amorphous In-Ga-Zn-O (In:Ga:Zn = 1:4:1), O atom (bonded to 3 Ga at 1.85 to 1.92 Å), quenched structure 1, no defects by r²SCAN with semicore states (remark: such values missed their lab check; a learned potential made the glass) → nuclear quadrupole coupling constant C_Q of ¹⁷O 5.81 MHz
non-crystalline In-Zn oxide of metal composition In:Zn = 5:1, O atom (bonded to 3 In and 1 Zn; 3.90 Å from the defect) at interstitial H (charge -1; as a hydroxyl; nearest metals In at 2.4 Å, In at 2.7 Å, In at 2.7 Å, In at 2.7 Å and In at 2.8 Å) by LAK on r²SCAN geometries (remark: such values missed their lab check; a learned potential made the glass; it may ionize in a larger cell; metals trap two of the electrons, and in HSE06 such forms are almost never as stable as charge +1) → nuclear quadrupole coupling constant C_Q of ¹⁷O 2.51 MHz
amorphous In-Ga-Zn-O (In:Ga:Zn = 1:2:1), O atom (bonded to 1 In, 2 Ga and 1 Zn; 3.39 Å from the defect) at an O vacancy holding one H (charge -1; as H on metal; the missing O was bonded to 1 In, 2 Ga and 1 Zn; nearest metals Ga at 1.6 Å, In at 1.8 Å, Ga at 2.1 Å, Zn at 2.6 Å and Zn at 3.6 Å) by HSE06 on r²SCAN geometries (remark: such values missed their lab check; a learned potential made the glass; metals trap two of the electrons, and in HSE06 such forms are almost never as stable as charge +1) → nuclear quadrupole coupling constant C_Q of ¹⁷O -2.03 MHz
amorphous In-Ga-Zn oxide (In:Ga:Zn = 10:1:1), O atom (bonded to 3 In and 1 Ga at 1.93 to 2.50 Å), defect-free, quenched sample 3 by r²SCAN with semicore states (remark: such values missed their lab check; a learned potential made the glass) → nuclear quadrupole coupling constant C_Q of ¹⁷O 3.52 MHz